Calculations on a free-standing 0.79 nm thick (0001) film of Co in P63/mmc (4 atomic layers, with 9.6 H atoms/nm² adsorbed in an ordered layer on the top face, 300 K, current along [1-100]) with RPBE on rescaled PBEsol geometries (remark: not checked against measurements) yield a width-normalized ballistic conductance of 11.5 G₀/nm, a Sharvin conductance per unit area of 1.10 ×10¹⁵ S/m², a ballistic G/A as a fraction of the bulk value of 1.06, a conductivity relative to bulk at the same constant relaxation time of 0.977 and a ratio of majority-spin to total ballistic conductance of 46 %.

Calculations on a freestanding (001) thin film (t = 2.34 nm) of TaAs in I41md (16-atomic-layer slab, asymmetrically terminated, topmost layer Ta, 300 K, J ∥ lower-σ in-plane <100> axis) with PBEsol on rescaled r²SCAN geometries (remark: not checked against measurements; a lower magnetic state may have been missed; the relaxation wasn't fully converged) yield a width-normalized ballistic conductance at ΔE_F = -0.2 eV of 10.9 G₀/nm, a width-normalized ballistic conductance at ΔE_F = -0.1 eV of 9.67 G₀/nm, a width-normalized ballistic conductance at ΔE_F = +0.1 eV of 6.02 G₀/nm and a width-normalized ballistic conductance at ΔE_F = +0.2 eV of 4.93 G₀/nm.

Calculations on a freestanding (112) thin film (t = 0.66 nm) of NbP in I41md (6-atomic-layer slab with inequivalent surfaces, ordered O overlayer adsorbed on the Nb-terminated top at a coverage of 3.4 atoms nm⁻², current in the [11-1] direction at 300 K) with PBEsol + non-self-consistent spin-orbit coupling on rescaled r²SCAN geometries (remark: not checked against measurements) yield a width-normalized ballistic conductance at ΔE_F = -0.2 eV of 2.00 G₀/nm, a width-normalized ballistic conductance at ΔE_F = -0.1 eV of 1.99 G₀/nm, a width-normalized ballistic conductance at ΔE_F = +0.1 eV of 2.16 G₀/nm and a width-normalized ballistic conductance at ΔE_F = +0.2 eV of 2.45 G₀/nm.

Calculations on a freestanding (010) thin film (t = 2.43 nm) of HfSi2 in Cmcm (16-atomic-layer slab, both surfaces Si-terminated, unrelaxed spacing of 2.10 Å to the subsurface Hf layer, T = 300 K, transport along [001]) with RPBE on rescaled r²SCAN geometries (remark: not checked against measurements) yield a width-normalized ballistic conductance at ΔE_F = -0.2 eV of 16.0 G₀/nm, a width-normalized ballistic conductance at ΔE_F = -0.1 eV of 15.5 G₀/nm, a width-normalized ballistic conductance at ΔE_F = +0.1 eV of 13.6 G₀/nm and a width-normalized ballistic conductance at ΔE_F = +0.2 eV of 14.3 G₀/nm.